Calculated properties

[GAM] Y2NiO4 (I4/mmm), on the lattice of La2NiO4: maximum local spin moment = 1.295 Bohr magnetons
[AM05] Li3PO4 (I-42m): electron effective mass m* = 0.63 m₀
[r2SCAN+rVV10] intermetallic SrCa₃Ag₄ (P3m1, No. 156): atomic volume = 31.8 Å^3/atom
[DFT (LDA)] AsNO (I2₁2₁2₁, No. 24): electron effective mass m* = 0.47 m₀
[CAM-B3LYP] ZnGaSbS (R3m, No. 160): theoretical direct band gap = 3.220 eV
[DFT-r2SCAN] Ta3WS6 (R3), +2.4% uniaxial strain along [11-20], other dimensions held: electronic DOS in a window of about ±0.2 eV centered on the Fermi energy = 0.528 states/eV per atom, energy difference ΔE with respect to the unstrained lattice = 2.653 meV/atom, tension-positive uniaxial stress = 2.226 GPa
[rSCAN] Sr₂CuSb₂O₈ (C2/m, No. 12), using the Sr₂CuP₂O₈ cell parameters: magnetic moment per atom = 0.08 μ_B/atom
[r2SCAN+D3(BJ)] GeSn2S4Se2 (C2/m): directionally averaged hole effective mass (harmonic mean) = 1.582 m₀
[DFT-HSE06] ZrNb2WC4 (R3m): formation energy per atom = -0.57 eV atom⁻¹
[PET-OMat-S (machine-learned potential)] Ag₂VCl₅Br (I4mm, No. 107): atomic volume = 33.2 Å^3/atom
[rev-vdW-DF2] ZrSnSSe₃ (Cm, No. 8): electronic DOS in a window of about ±0.2 eV centered on the Fermi energy = 0.279 states/eV per atom
[DFT-r2SCAN] scandium lithium silver sulfide (Sc₂LiAgS₄) (Ima2, No. 46), using the Sc₂LiAgSe₄ cell parameters (remark: doubtful): electron effective mass m* = 0.93 m₀
[rSCAN] KHBr₂ (I4/mcm, No. 140), applied [001]–[100] shear of +3%: directionally averaged hole effective mass (harmonic mean) = 1.052 m₀, energy difference ΔE with respect to the unstrained lattice = 0.441 meV/atom, stress in shear = 0.170 GPa
[DFT-r2SCAN] LaAlSiO (P6₃mc, No. 186): atomic volume = 19.8 Å^3/atom
[LAK] AcMnTeO6 (P-31m) (remark: not the ground state): magnetic moment per atom = 0.33 μ_B/atom
[DFT-PBEsol] neodymium nickel aluminum silicide (Nd₂Ni₄AlSi₃) (P4̄m2, No. 115): formation energy per atom = -0.78 eV atom⁻¹
[DFT-HSE06] intermetallic Ti₂AgAl₃ (P6₃/mmc, No. 194) (remark: doubtful: it includes the strain energy of another functional's geometry): formation energy per atom = -0.33 eV atom⁻¹
[DFT-PBEsol] mercury telluride (HgTe) (P6₃/mmc, No. 194): unit cell dimension a = 4.856 Å, unit-cell parameter c = 6.612 Å, volumetric mass density = 8.072 g cm⁻³, avg. NN distance r_NN = 2.804 Å; vs expt.: HgTe (sphalerite, F-43m): density 8.0855 g/cm³ (298 K, X-ray density)
[DFT-PBEsol] ZnCd₅Se₃Te₃ (Pm, No. 6): atomic volume = 29.8 Å^3/atom
[DFT-r2SCAN] hafnium tantalum titanium oxide (HfTa₂TiO₈) (P2/m, No. 10), under 7.5 GPa pressure: atomic volume = 11.4 Å^3/atom
[v2-sregTM] Ti₄GeC₂Se (P6̄m2, No. 187), using the Ti₄SnC₂Se cell parameters: theoretical bandgap = 0.00 eV
[optPBE-vdW] LaRuSbO₆ (P312, No. 149) (remark: without LO-TO splitting): maximum zone-center phonon frequency (no LO-TO splitting) = 645 1/cm
[HISS] C7F5N (Pc): theoretical direct band gap = 5.310 eV
[MACE-MPA-0 (machine-learned potential)] YPd5Al4 (P4/mmm): atomic volume = 15.7 Å^3/atom
[DFT-r2SCAN] Cs2AgSiBr5Cl (I4mm): theoretical bandgap = 0.00 eV
[r2SCAN+rVV10] Ti3Pd4Si4 (Immm): atomic volume = 14.9 Å^3/atom
[DFT-r2SCAN] Hf2ReRh (P4/mmm), on the lattice of Hf2MnRh: electronic DOS in a window of about ±0.2 eV centered on the Fermi energy = 0.273 states/eV per atom, average electron speed at the Fermi level = 4.860 10⁵ m/s, G_H = 110.2 GPa, Young's modulus E in the Hill approximation = 290.4 GPa, stiffness matrix element C11 = 444.2 GPa, stiffness matrix element C12 = 192.0 GPa
[DFT-HSE06] scandium tin phosphide (Sc₈SnP₆) (R3̄, No. 148), under 1.5 GPa pressure: theoretical bandgap = 0.00 eV
[SevenNet-0 (machine-learned potential)] intermetallic Y₃Zn₂Ga (P3̄m1, No. 164), +1.6% (0001) biaxial strain: atomic volume = 23.3 Å^3/atom
[DFT-r2SCAN] In₄Al₂P₃Sb₂As (R3, No. 146), -0.75% (101̄0) biaxial strain: theoretical bandgap = 0.24 eV
[DFT-r2SCAN] intermetallic Sr₆AgIn (I4/mmm, No. 139), uniaxially strained by +1.5% along [110], zero transverse strain: electronic DOS in a window of about ±0.2 eV centered on the Fermi energy = 0.963 states/eV per atom, energy difference ΔE with respect to the unstrained lattice = 0.671 meV/atom, tension-positive uniaxial stress = 0.451 GPa
[DFT-r2SCAN] GeSiO₄ (I4₁md, No. 109), -3% (001) biaxial strain: unit cell dimension a = 5.898 Å, unit-cell parameter c = 5.648 Å, volumetric mass density = 5.567 g cm⁻³, avg. NN distance r_NN = 1.778 Å, d_min(Si–first shell) = 1.762 Å, longest Si bond length in the first coordination shell = 1.786 Å